Simulation summary

LDA predicts that monoclinic C₁₀H₆Tl₂F₄N₄ (C2/m, monoclinic) (at 1 GPa) has a mean electron effective mass of 1.80 m_e.
HSE06+D3 gives cubic He (Fm3̄m, cubic) (at 4 GPa) a mean electron effective mass of 0.84 m_e.
AM05 gives tetragonal CaO₄Se (I4₁/a, tetragonal) a mean electron effective mass of 0.55 m_e.
optB88-vdW predicts that orthorhombic C₆H₁₁AuCl₂S₃ (P2₁2₁2₁, orthorhombic) (+2% uniaxial strain along [001]) has a mean electron effective mass of 1.85 m_e.
r²SCAN gives orthorhombic FNb₂O₇Sb (Cmmm, orthorhombic) (-1.5% biaxial strain in the (001) plane) (remark: doubtful) a mean electron effective mass of 0.37 m_e.
r²SCAN gives Ag2CuPO4 (P1) a mean electron effective mass of 0.93 m_e.
LDA predicts that trigonal Mo₂S₂SeTe (P3m1, trigonal) (-3% biaxial strain in the (0001) plane) has a mean electron effective mass of 0.50 m_e.
r2SCAN+D4 gives CaCu2O2 (I41/amd) a mean electron effective mass of 0.26 m_e.
TASK predicts that trigonal AsBeCaH (P3m1, trigonal) has a mean electron effective mass of 0.51 m_e.
GGA-PBEsol gives monoclinic AlGaN₂ (Cm, monoclinic) a mean electron effective mass of 0.24 m_e.
r²SCAN gives trigonal Ac₂O₃ (P3̄m1, trigonal) a mean electron effective mass of 0.33 m_e.
In the lab, unstrained In2O3 (Ia-3) shows an electron mass of 0.3 m_e (crystalline). HSEsol gives In2O3 (Cmc21) (+1.5% biaxial strain in the (001) plane) a mean electron effective mass of 0.29 m_e.
SCAN+rVV10 predicts that hexagonal Se₃TeW₂ (P6̄m2, hexagonal) has a mean electron effective mass of 0.43 m_e.
GGA-PBEsol gives monoclinic Cd₄GeO₈Si (P2/m, monoclinic) (+2.4% biaxial strain in the (010) plane) a mean electron effective mass of 0.15 m_e.
rVV10 gives C11H17NO3 (P1) (remark: doubtful) a mean electron effective mass of 4.88 m_e.
r²SCAN gives tetragonal BaLa₂MgS₅ (I4/mcm, tetragonal) (+2% uniaxial strain along [110], other dimensions held) a mean electron effective mass of 0.56 m_e.
GGA-PBEsol predicts that monoclinic In₂Li₂STe₃ (C2, monoclinic) has a mean electron effective mass of 0.20 m_e.
rVV10 predicts that monoclinic FeNb₂S₆ (Cm, monoclinic) (+0.8% uniaxial strain along [010]) (remark: doubtful) has a mean electron effective mass of 0.54 m_e.
SCAN predicts that orthorhombic BiMoN₃ (Ama2, orthorhombic) (+2% uniaxial strain along [100], other dimensions held) has a mean electron effective mass of 0.38 m_e.
TASK gives orthorhombic Ca₂N₄SrW (Pmn2₁, orthorhombic) a mean electron effective mass of 1.27 m_e.
When O2Si (amorphous) is measured, the electron mass is 0.5 m_e (film, tunnelling effective mass, thermally grown thin oxide, Fowler-Nordheim tunnelling). GGA-PBEsol predicts that beta-tridymite O₂Si (+2.25% shear strain between [11-20] and [0001]) has a mean electron effective mass of 0.58 m_e.
rVV10 predicts that triclinic C₄₀H₄₂ (P1̄, triclinic) has a mean electron effective mass of 3.38 m_e.
TASK gives tetragonal CSe₂ (P4₂/mnm, tetragonal) (remark: doubtful) a mean electron effective mass of 1.49 m_e.
GGA-PBEsol gives rhombohedral Be₂Hg₂MgTe₅ (R3m, rhombohedral) (at 3 GPa) a mean electron effective mass of 0.09 m_e.
optB88-vdW predicts that C3H5AuClN (P21/m) (remark: doubtful) has a mean electron effective mass of 2.27 m_e.
r2SCAN+D3(BJ) predicts that monoclinic C₁₈H₈N₄O₂ (C2/m, monoclinic) (at 1.5 GPa) (remark: doubtful) has a mean electron effective mass of 1.33 m_e.
LAK gives trigonal AlInN₃Sc (P3m1, trigonal) (+2.4% uniaxial strain along [0001], other dimensions held) a mean electron effective mass of 0.32 m_e.
r²SCAN gives rhombohedral BiCa₂NbO₆ (R3, rhombohedral) a mean electron effective mass of 1.60 m_e.
Experimentally, HgS (β, F-43m) at ambient pressure has an electron mass of 0.028 m_e. HSE06+D3 predicts that cinnabar (HgS) (P3221) (at 0.5 GPa) has a mean electron effective mass of 0.51 m_e.
r2SCAN+D3(BJ) gives monoclinic BiSe₂ (C2/m, monoclinic) (remark: doubtful) a mean electron effective mass of 0.23 m_e.
GGA-PBEsol gives triclinic BiScSe₃ (P1̄, triclinic) (on the lattice of ScBiS3) a mean electron effective mass of 1.13 m_e.
r²SCAN predicts that rhombohedral LiO₆OsP₂ (R3m, rhombohedral) has a mean electron effective mass of 1.92 m_e.